Computed values

Compound, System, Theory, Remark, Result
Ir(CH2CHCH2)(CO)3(ads) → Ir(CH2CCH2)(CO)3(ads) + H(ads) on Ir(211) at a NH precoverage of 7.7 nm⁻², in-plane cell area 1.82 nm², optB88-vdW//rev-vdW-DF2, "the same calculation in rev-vdW-DF2 missed its lab check on clean surfaces' barriers; the barrier may be far too high, as the path may not begin at the reactant's lowest pose", "Ea,app (from the gas-phase reactant) -2.37 eV; transition-state energy relative to that on the clean surface, both referenced to the gas phase 1.41 eV"
the reaction HCOOH* → HCO* + OH* on Mo(110) precovered with 7.1 CO per nm², 1.12 nm² cell, RPBE//rev-vdW-DF2, any barrier to entering the layer is left out, "Ea,app (from the gas-phase reactant) 0.02 eV"
surface reaction SiH3Cl* → SiH2Cl* + H* on silicon-terminated TaSi2(10-12) precovered with 7.9 CH3/nm², in-plane cell area 1.53 nm², r2SCAN+rVV10//rev-vdW-DF2, the same calculation in rev-vdW-DF2 missed its lab check on clean surfaces' barriers; the layer has a lower arrangement that the search missed; the surface itself rearranges; any barrier to entering the layer is left out, "Ea,app (from the gas-phase reactant) -0.39 eV"
reaction Rh(cod)(Cp)* → Rh(cod)* + (Cp)* on Rh(111) precovered with 1.3 (Cp) per nm², "1.57 nm² cell, cod: 1,5-cyclooctadiene", RPBE//rev-vdW-DF2, "the path may rise further; any barrier to entering the layer is left out; only an estimate, as no saddle converged", "Ea,app (from the gas-phase reactant) 1.15 eV"
the reaction Ru(cod)(CO)3* → Ru(cyclo[CCH2CH2CHCHCH2CH2CH])(CO)3* + H* on Ru(0001) precovered with 1.3 cod per nm², "1.59 nm² cell, cod: 1,5-cyclooctadiene", optB88-vdW//rev-vdW-DF2, "the same calculation in rev-vdW-DF2 missed its lab check on clean surfaces' barriers; only an estimate, as no saddle converged", "Ea,app (from the gas-phase reactant) -3.26 eV; transition-state energy relative to that on the clean surface, both referenced to the gas phase 0.17 eV"
surface step H2* → 2 H* over the Si-terminated (112) facet of the tetragonal polymorph of WSi2 carrying 9.6 Cl per nm², in-plane cell area 1.24 nm², rev-vdW-DF2, "this method missed its lab check on clean surfaces' barriers; the barrier may be far too high, as the path may not begin at the reactant's lowest pose; the saddle has no imaginary mode on a rigid slab; the surface itself rearranges; counts from the reactant's rearranged layer; the search may have missed a lower arrangement of the layer; may include a further rebuilding of the surface; DFT didn't follow the whole path", "Ea,app (from the gas-phase reactant) 0.60 eV"
"Co(CO)3(NO)(ads) → Co(CO)3(ads) + NO(ads) on CoSi2(111) (Si termination, Cl precoverage 8.1 nm⁻²)", in-plane cell area 1.12 nm², RPBE//rev-vdW-DF2, "the surface itself rearranges; only an estimate, as no saddle converged", "Ea,app (from the gas-phase reactant) 2.98 eV"
the reaction TaH3Cp2* → TaH3(Cp)* + (Cp)* on N-terminated ε-TaN(10-11), -, r2SCAN+rVV10//rev-vdW-DF2, the same calculation in rev-vdW-DF2 missed its lab check; it probably has a faster way to split, "Ea,app (from the gas-phase reactant) -3.30 eV"
reaction H2* → 2 H* on Ni/Si-terminated NiSi(010) (axes b < a < c), -, RPBE//rev-vdW-DF2, -, "Ea,app (from the gas-phase reactant) 0.50 eV"
the reaction MoO2Cl2* → MoOCl2* + O* on Si-terminated Mo3Si(110) precovered with 7.4 Cl per nm², 1.35 nm² cell, r2SCAN+rVV10//rev-vdW-DF2, "the same calculation in rev-vdW-DF2 missed its lab check on clean surfaces' barriers; the layer rearranges into a higher form than its reference, and a lower one may exist; any barrier to entering the layer is left out", "Ea,app (from the gas-phase reactant) -0.91 eV"
the reaction MoF5* → MoF4* + F* on Si-terminated tetragonal MoSi2(112) precovered with 14.5 F per nm², 1.24 nm² cell, r2SCAN+rVV10//rev-vdW-DF2, "the same calculation in rev-vdW-DF2 missed its lab check on clean surfaces' barriers; the layer has a lower arrangement that the search missed; the surface itself rearranges; counts from the reactant's rearranged layer; the top may be too high, as its layer is in a higher form than the reactant's; may include a further rebuilding of the surface", "Ea,app (from the gas-phase reactant) -0.04 eV"
reaction Cu(acac)2* → Cu(acac)* + acac* on Al-terminated θ-CuAl2(001) precovered with 1.6 CH3CH(CH2)CH3 per nm², "1.83 nm² cell, acac: acetylacetonate", RPBE//rev-vdW-DF2, the surface itself rearranges; counts from the reactant's rearranged layer, "Ea,app (from the gas-phase reactant) -2.03 eV"
the reaction CoH(PF3)4* → Co(PF3)4* + H* on Co/Si-terminated CoSi(100) precovered with 3.8 I per nm², 1.56 nm² cell, optB88-vdW//rev-vdW-DF2, the same calculation in rev-vdW-DF2 missed its lab check on clean surfaces' barriers; the search may have missed a lower arrangement of the layer; any barrier to entering the layer is left out, "Ea,app (from the gas-phase reactant) -0.24 eV"
splitting of adsorbed TiI4 into adsorbed TiI3 and one iodine adatom on Al-terminated Al3Ti(110) with aluminum predeposited at an areal density of 17.1 atoms/nm², in-plane cell area 1.4 nm², RPBE//rev-vdW-DF2, the saddle has no imaginary mode on a rigid slab, "Ea,app (from the gas-phase reactant) -0.19 eV; transition-state energy relative to that on the clean surface, both referenced to the gas phase 0.81 eV"
reaction Al(CH3)3* → Al(CH3)2* + CH3* on Al-terminated γ-TiAl(110) precovered with 17.5 Al per nm², in-plane cell area 1.37 nm², rev-vdW-DF2, this method missed its lab check on clean surfaces' barriers, "Ea,app (from the gas-phase reactant) -0.79 eV; transition-state energy relative to that on the clean surface, both referenced to the gas phase 0.17 eV"